Simulation summary

the reaction YBr(g) → Y(g) + Br(g) was studied in B2GP-PLYP-D3(BJ)//ωB97X-D3(BJ) (remark: not checked against measurements; includes a large, rough spin-orbit shift; an atom's spin-orbit lowering may be too small), where its BDE at 0 K equals 4.66 eV. the gas-phase dissociation Zr(NH2)2(NMe2)2 → Zr(NH2)2(NMe2) + NMe2 was studied in ωB97M-V//ωB97X-D3(BJ) (remark: not checked against measurements), where its BDE at 0 K equals 3.73 eV. the gas-phase dissociation AlH(NMe2) → Al(NMe2) + H was studied in r2SCAN-D4//ωB97X-D3(BJ) (remark: not checked against measurements), where its BDE at 0 K equals 1.99 eV. the gas-phase dissociation WF5(NHMe) → WF5 + NHMe was studied in r2SCAN-D4//ωB97X-D3(BJ) (remark: not checked against measurements), where its BDE at 0 K equals 3.43 eV. Within PBE0-D3(BJ)//ωB97X-D3(BJ), the gas-phase dissociation VEtCl3 → VEtCl2 + Cl (remark: not checked against measurements) is found to have a BDE at 0 K of 3.33 eV. the reaction MnI(CO)2(g) → Mn(CO)2(g) + I(g) was studied in r2SCAN-D4//ωB97X-D3(BJ) (remark: not checked against measurements), where its BDE at 0 K equals 2.58 eV. the gas-phase dissociation Co(C2H4) → Co + C2H4 was studied in B2GP-PLYP-D3(BJ)//ωB97X-D3(BJ) (remark: not checked against measurements; the double hybrid and the other functionals disagree; a ground state's spin is unsure), where its BDE at 0 K equals 0.12 eV. the reaction WH2Cl4(g) → WHCl4(g) + H(g) was studied in PBE0-D3(BJ)//ωB97X-D3(BJ) (remark: not checked against measurements), where its BDE at 0 K equals 1.91 eV. Within ωB97M-V//ωB97X-D3(BJ), the gas-phase dissociation RuCp(CO) → RuCp + CO (remark: not checked against measurements) is found to have a BDE at 0 K of 2.14 eV. Within PBE0-D3(BJ)//ωB97X-D3(BJ), the gas-phase dissociation Cu(acac) → Cu + acac (acac: acetylacetonato) (remark: not checked against measurements) is found to have a BDE at 0 K of 3.23 eV. Within B2GP-PLYP-D3(BJ)//ωB97X-D3(BJ), the reaction ZnH(SH)(g) → Zn(SH)(g) + H(g) (remark: not checked against measurements) is found to have a BDE at 0 K of 3.23 eV. Within B2GP-PLYP-D3(BJ)//ωB97X-D3(BJ), the gas-phase dissociation SiF3(dmae) → SiF3 + dmae (dmae: 2-dimethylaminoethoxo) (remark: not checked against measurements) is found to have a BDE at 0 K of 5.63 eV.